Calculated properties

When a V_O–2H complex near the Si4O5N2/Si(001) interface (1.5 angstroms inside the Si4O5N2 (amorphous) from interface 1) is calculated with r²SCAN (remark: one site in one model; not checked against measurements), the Eb relative to 2 free H atoms (positive if bound), at fixed charge q = 0 is 4.83 eV, the dissociation energy into 2 free H atoms, Fermi level at the VBM of Si is 4.83 eV, the dissociation energy into 2 free H atoms, Fermi level at midgap of Si is 4.83 eV and the energy to remove 2 H atoms to the free-atom limit, Fermi level at the bottom of the Si conduction band is 4.83 eV.

When (001)-oriented polar orthorhombic Hf0.5Zr0.5O2 (space group Pca2_1) between short-circuited titanium-terminated TiN(111) electrodes (8 cation planes thick, ordered alloy, rock-salt TiN strained to fit the film, abrupt single-domain model, polarization counted from cubic fluorite, with Sc in place of all the outermost cations and 1/2 O removed for each outermost cation at its top interface, polarized toward the top interface) is calculated with TASK on r2SCAN+rVV10 geometries (remark: the same calculation in HSE06 missed its lab check; electrons in the film probably pin an interface's barrier; the film became distorted at an interface), the electron Schottky barrier height with polarization pointing away from the interface is 1.06 eV, the Schottky barrier for electrons ΦBn (P toward the contact) is 0.45 eV, the Φp (P pointing away from the interface) is 4.27 eV and the EF − EV at the interface that the polarisation points towards is 4.87 eV.

We ran binary-encounter-Bethe (BEB) theory on G0W0 levels//ωB97X-D3(BJ) on gaseous BCl(NH3) (name: amminechloroboron) (remark: not checked against measurements) and found that its total cross section for ionization by electron impact at 50 eV is 9.36 Å², its total cross section for ionization by electron impact at 70 eV is 9.57 Å², its total cross section for ionization by electron impact at 100 eV is 9.05 Å², its total cross section for ionization by electron impact at 200 eV is 6.92 Å², its total cross section for ionization by electron impact at 500 eV is 3.95 Å² and its total cross section for ionization by electron impact at 1000 eV is 2.37 Å².

We ran r²SCAN on a Ga atom (bonded to 5 O; to 4 O without the defect; 3.85 Å from the defect) at an O vacancy (charge +2; the missing O was bonded to 2 In and 2 Ga; nearest metals Ga at 1.7 Å, Ga at 2.2 Å, In at 2.5 Å, In at 2.9 Å and Ga at 3.1 Å) in amorphous In-Ga oxide (In:Ga = 1:5) (remark: not checked against measurements; a learned potential made the glass; includes a lasting rearrangement of the glass; without the cell's charged background, about 0.2 eV higher per unit of positive charge; with the core hole its sign may differ) and found that its Ga 1s XPS binding energy shift (initial-state approximation) referenced to the mean of all Ga sites in the defect-free film is -0.16 eV and its Ga 1s binding energy shift without final-state effects, relative to the same atom in the absence of the defect is -0.04 eV.

We ran LDA on antipolar orthorhombic (Pbca) Hf0.5Zr0.5O2 with Al on 6.25% of the cation sites and compensating vacancies on 1.56% of the O sites (clamped to the polar phase's (001) plane at +1% biaxial strain, in its own lowest orientation, one quasi-random Hf15Zr15Al2O63 cell) (remark: not checked against measurements) and found that its calculated energy band gap (counting any defect levels) is 3.64 eV.

We ran PBEsol on r2SCAN+rVV10 geometries on a free-standing (001) film of 6 cation layers cut from antipolar orthorhombic (Pbca) ZrO2 (indexed on a 10.1 × 5.3 × 5.1 Å cell, bare, doped with 2 Gd for Zr and 1 O vacancy per 53 Å² cell, dopants in the outermost cation layer) (remark: not checked against measurements; includes a lasting rearrangement of the host) and found that its ΔE_sol (host + bixbyite Gd2O3 → doped host + monoclinic ZrO2) is -0.310 eV per Gd and its change in vacuum-level offset upon doping (face nearer the dopants minus far face) is -0.07 eV.

When the etch step (*O)SiF3 + *Si-F → *O-*Si + SiF4(g) (SiF4 leaving, with a neighbour's F; once the site has reacted with 1 HF) on F-covered SiO2(0001) (α-quartz, 9.7 F/nm²) (periodic slab with a lateral area of 1.44 nm²) is calculated with transition-state theory on HSE06-D3(BJ)//r2SCAN+rVV10 with a ωB97M-V cluster correction (remark: r2SCAN+rVV10 missed its lab check on barriers), the log₁₀ k at 25 °C (barrier crossing, k in s⁻¹) is -38.5, the log₁₀ k at 250 °C (barrier crossing, k in s⁻¹) is -17.0 and the log₁₀ k at 600 °C (barrier crossing, k in s⁻¹) is -5.6.

We ran transition-state theory with Eckart tunneling on PW6B95-D3(BJ)//ωB97X-D3(BJ) on the gas-phase silylation reaction RuOF4 + SiHCl3 → RuO(SiCl3)F3 + HF (remark: not checked against measurements) and found that its log10 of the high-pressure-limit rate constant (cm³ molecule⁻¹ s⁻¹) at 100 °C is -33.1, its log10 of the high-pressure-limit rate constant (cm³ molecule⁻¹ s⁻¹) at 200 °C is -29.3, its log10 of the high-pressure-limit rate constant (cm³ molecule⁻¹ s⁻¹) at 300 °C is -26.8 and its log10 of the high-pressure-limit rate constant (cm³ molecule⁻¹ s⁻¹) at 400 °C is -24.9.

We ran r²SCAN on the Ag atom at the [1-210]-axis symmetric tilt grain boundary on the (20-21) plane of hcp Ru (one segregated atom for every 0.72 nm² of boundary) (remark: not checked against measurements; the host has moments that may be an artifact) and found that its E_seg^FS (substitutional site in bulk Ru → as-cleaved surface site, negative = bound) is -2.08 eV.

When the (H(i) + V(Y)) complex in cubic yttrium(III) oxide in Ia-3, no. 206 (charge -2, C1 symmetry, local vibrational mode: the highest of 3 found about its light atoms, mainly a stretch of O-H) is calculated with PBEsol at r2SCAN's lattice, the harmonic vibrational frequency is 3442 cm-1.

When the (Sc(Hf) + C(O)) complex in polar orthorhombic hafnium dioxide in Pca2_1, no. 29 (energetically preferred configuration in each charge state) is calculated with HSE (remark: not checked against measurements), the relaxation volume in charge state -1 with the Fermi level at the valence band maximum is 6.9 Å^3, the defect relaxation volume in charge state -1 at EF = E_CBM is 5.5 Å^3, the ∂E^f/∂ε_biax, (001) plane, tensile ε > 0, q = -1, EF = VBM is -73 meV/% and the rate of change of formation energy with axial tensile strain, stress applied along [100] only, charge -1, electron chemical potential at the valence band maximum is 76 meV/%.

When an O atom (bonded to 1 In, 1 Ga and 1 Zn at 1.83 to 2.09 Å) in amorphous mixed oxide of indium, gallium and zinc in the atomic proportions 1:1:4 (melt-quench model no. 6, without defects) is calculated with LAK on r2SCAN geometries (remark: such values missed their lab check; a learned potential made the glass), the C_Q(¹⁷O) is 5.03 MHz.

When a threefold-coordinated Si atom bonded to two Ge and one O close to the interface between a HfO2/SiO2 bilayer and Si0.75Ge0.25(001) epitaxially strained to Si (0.4 Å into the Si0.75Ge0.25 from interface 4, the lower (001) face of Si0.75Ge0.25 against SiO2, total charge 0, reaction: Si• + HF → Si-F + H) is calculated with r2SCAN+rVV10 (remark: one path at one site in one model; the released atom ends up bonded, not free; an end point may not be fully relaxed; the path dips below its start; not checked against measurements), the formation energy of the initial state from the neutral dangling bond and gas-phase HF is -1.00 eV.

We ran r²SCAN on interfacial Ag in the Mo(110)/Ta-TaN(0001) coincidence interface (Ta-terminated TaN, WC structure type) (solute coverage 1 atom per 1.05 nm², 15:14 coincidence cell, 0.4° rotation, TaN strained 1.4% and -0.7%) (remark: this method missed its lab check; an idealized interface, with no sites tried inside the TaN; the host has moments that may be an artifact) and found that its Rice-Wang change in cleavage work per impurity atom (negative when embrittling), impurity left on the Mo side of the cleaved interface is -1.38 eV and its Δ(2γ_int), solute on the Mo fracture surface is -0.21 J/m².

We ran harmonic transition-state theory on r2SCAN+rVV10//rev-vdW-DF2 on the reaction CH2C(O)CCHCHC* → CHC(O)CCHCHC* + H* on Pt(111) (remark: the same calculation in rev-vdW-DF2 missed its lab check on barriers) and found that its lg(k_fwd/s⁻¹) at 200 °C is 6.6, its lg(k_fwd/s⁻¹) at 300 °C is 7.8, its lg(k_fwd/s⁻¹) at 400 °C is 8.6 and its log10 of the site-normalized backward rate constant in s⁻¹ at unit coverages, 300 °C is 6.1.

We ran ωB97M-V/C-PCM//B3LYP-D4 on the wet-etch step in which aqueous F⁻ breaks the Mo-O bond of the MoO3 cluster model MoO2(OH)-OMoO2OH (2 additional explicit waters, etchant concentration 1 mol L⁻¹, via initial coordination of the entering ligand to the metal, not the lowest route located) (remark: this method missed its lab check; the metal has fewer neighbors than in many solids, so may react far more easily than its film; the metal may hold too few waters; ωB97M-V's barriers on metals are below measured ones; forms with a further bridge, which can be much lower, were left out) and found that its ΔG‡(25 °C, largest rise from reactants or any earlier minimum) is 54.9 kJ mol⁻¹.